First-principles data

According to r2SCAN, the Be–Be complex (Be_i–Be_Ga) in GaN (in its lowest form at each charge) (remark: not checked against measurements) has a minimum eigenvalue of the elastic dipole tensor P(q = +1), electron chemical potential at the VBM (positive for a defect that expands the host) of -5.6 eV, an elastic dipole tensor, middle principal component, q = +1, EF at VBM, positive if the defect expands the lattice of -2.8 eV and a P_max(q = +1, EF = E_VBM), largest eigenvalue of the elastic dipole tensor (positive = expansion) of 3.5 eV.
At the HSE06 level, the C–Ga complex (C_i–Ga_Si) in 4H-SiC (in its lowest form at each charge) (remark: not checked against measurements) shows a minimum eigenvalue of the elastic dipole tensor P(q = -1), electron chemical potential at the VBM (positive for a defect that expands the host) of 13.3 eV, an elastic dipole tensor, middle principal component, q = -1, EF at VBM, positive if the defect expands the lattice of 22.1 eV and a P_max(q = -1, EF = E_VBM), largest eigenvalue of the elastic dipole tensor (positive = expansion) of 30.1 eV.
At the r2SCAN level, Nb on Hf's site next to Sc on Hf's site in monoclinic HfO2 (P21/c) (in its lowest form at each charge) (remark: not checked against measurements) shows a minimum principal component of the elastic dipole tensor for q = 0 (positive = expansive) of -6.1 eV, a second-largest principal component of the elastic dipole tensor for charge state 0 (positive if the defect expands the lattice) of -3.8 eV and a largest principal value of the elastic dipole tensor in charge state 0 (positive for lattice expansion) of -2.9 eV.
At the HSE06 level, the N–Mg complex (NO–MgAl) in θ-Al2O3 (C2/m, #12) (in its lowest form at each charge) (remark: the supercell may bias an open shell's anisotropy; not checked against measurements) shows a minimum eigenvalue of the elastic dipole tensor P(q = +1), electron chemical potential at the VBM (positive for a defect that expands the host) of 1.9 eV, an elastic dipole tensor, middle principal component, q = +1, EF at VBM, positive if the defect expands the lattice of 16.3 eV and a P_max(q = +1, EF = E_VBM), largest eigenvalue of the elastic dipole tensor (positive = expansion) of 17.5 eV.
According to DD-r2SCAN, the Al–Al complex (AlSi–AlSi) in sinoite (Si2N2O) (in its lowest form at each charge) (remark: the supercell may bias an open shell's anisotropy; not checked against measurements) has a minimum eigenvalue of the elastic dipole tensor P(q = -1), electron chemical potential at the VBM (positive for a defect that expands the host) of 8.5 eV, an elastic dipole tensor, middle principal component, q = -1, EF at VBM, positive if the defect expands the lattice of 15.3 eV and a P_max(q = -1, EF = E_VBM), largest eigenvalue of the elastic dipole tensor (positive = expansion) of 18.6 eV.
According to HSE06, the Cr–Zn complex (Cr_i–Zn_Si) in Si (in its lowest form at each charge) has a minimum eigenvalue of the elastic dipole tensor P(q = -1), electron chemical potential at the VBM (positive for a defect that expands the host) of 5.4 eV, an elastic dipole tensor, middle principal component, q = -1, EF at VBM, positive if the defect expands the lattice of 5.4 eV and a P_max(q = -1, EF = E_VBM), largest eigenvalue of the elastic dipole tensor (positive = expansion) of 7.2 eV.
According to HSE06, Cd on Ga's site in beta-Ga2O3 (C2/m) (in its lowest form at each charge) (remark: not checked against measurements) has a minimum eigenvalue of the elastic dipole tensor P(q = -1), electron chemical potential at the VBM (positive for a defect that expands the host) of 11.7 eV, an elastic dipole tensor, middle principal component, q = -1, EF at VBM, positive if the defect expands the lattice of 12.8 eV and a P_max(q = -1, EF = E_VBM), largest eigenvalue of the elastic dipole tensor (positive = expansion) of 15.3 eV.
According to DD-r2SCAN, the Sc–C complex (ScAl–CN) in AlN (in its lowest form at each charge) (remark: the pair may not be bound; not checked against measurements) has a minimum eigenvalue of the elastic dipole tensor P(q = -1), electron chemical potential at the VBM (positive for a defect that expands the host) of 3.0 eV, an elastic dipole tensor, middle principal component, q = -1, EF at VBM, positive if the defect expands the lattice of 22.5 eV and a P_max(q = -1, EF = E_VBM), largest eigenvalue of the elastic dipole tensor (positive = expansion) of 22.5 eV.
According to DD-r2SCAN, the La–F complex (LaZr–FO) in ordered Hf0.5Zr0.5O2 (Pc, #7) (an ordered alloy, in its lowest form at each charge) (remark: not checked against measurements) has a minimum principal component of the elastic dipole tensor for q = 0 (positive = expansive) of 15.3 eV, a second-largest principal component of the elastic dipole tensor for charge state 0 (positive if the defect expands the lattice) of 16.3 eV and a largest principal value of the elastic dipole tensor in charge state 0 (positive for lattice expansion) of 24.0 eV.
At the DD-r2SCAN level, B on Si's site next to Mg on Si's site in β-Si3N4 (P63/m) (in its lowest form at each charge) (remark: the pair may not be bound; not checked against measurements) shows a minimum eigenvalue of the elastic dipole tensor P(q = -3), electron chemical potential at the VBM (positive for a defect that expands the host) of 1.3 eV, an elastic dipole tensor, middle principal component, q = -3, EF at VBM, positive if the defect expands the lattice of 9.1 eV and a P_max(q = -3, EF = E_VBM), largest eigenvalue of the elastic dipole tensor (positive = expansion) of 10.1 eV.